1. Zn₂Cd₃S₅ in Cm, (010)-oriented surface, t_film = 4.0 Å: DFT (PBEsol) CBM depth below vacuum 3.7 eV
2. MnPSe₃ in C2/m, sheet, 1 monolayer: MACE-MPA-0 (machine-learned potential) (remark: doubtful: it includes the strain energy of another functional's geometry) enthalpy of formation -0.3 eV/atom
3. antifluorite SnMg₂, neutral Mg vacancy, supercell size: 24 atoms, chemical potential limit: Mg-rich: r²SCAN+SOC (remark: doubtful: it includes the strain energy of another functional's geometry) E_f 1.4 eV
4. SnHfSSe₃ in P3m1: hybrid DFT (HSE06) calculated width of the largest electronic gap close to EF 1.162 eV, calculated electronic gap between occupied and empty levels 1.162 eV
5. AlIn₃P₄ in P3m1, (112̄0)-oriented surface, t_film = 4.1 Å: HSE06@PBE CBM depth below vacuum 3.4 eV
6. Al₃GaPAs₃ in Cm, (010)-oriented surface, t_film = 8.0 Å: DFT (r2SCAN) calculated smallest direct gap 1.806 eV
7. SnGeBi₄Se₄Te₄, sheet: DFT (r2SCAN) (remark: doubtful) CBM depth below vacuum 4.6 eV
8. AlYO₃ in Imma, neutral interstitial Li atom, 40 atoms/cell: DFT (PBEsol) total magnetic moment per cell 0.934 Bohr magnetons, maximum local spin moment 0.226 Bohr magnetons
9. K₃P in P6₃/mmc: DFT-LDA lattice constant a 5.481 angstrom, unit-cell parameter c 9.686 angstrom, mass per unit volume 1.954 g cm⁻³, mean distance to the closest neighbouring atom 3.188 angstrom, shortest interatomic distance 3.165 angstrom; vs experiment: a = 5.69, c = 10.05 Å (Na3As type)
10. HgZnSeSO8 in Pm: HSE06@PBE calculated width of the largest electronic gap close to EF 3.580 eV, calculated electronic gap between occupied and empty levels 3.580 eV
11. NbLuO₄ in P2/c, (001)-oriented surface, t_film = 5.2 Å: DFT (PBE) CBM depth below vacuum 3.5 eV
12. TiSeTe in P-6m2, Sb substituting for Te, 1 in 8: optB88-vdW (remark: doubtful: it includes the strain energy of another functional's geometry) substitution energy E_sub 1.2 eV